intermediate IM2 in the Si-Ge bond-breaking reaction of HF2⁻(aq) with the SiGe model cluster SiH2(GeH3)-GeH3 (3 further explicit waters, etchant at 1 mol/L, associative path; at this point: with the bond broken and a new group on the center) was studied in B3LYP-D4/C-PCM, where its Si-Ge bond distance (bond to the leaving group) equals 3.700 angstrom, its internuclear separation R(Si–F) of the new bond equals 1.660 angstrom and its angle θ between the newly formed bond and the bond to the leaving group (LG) equals 164 degrees.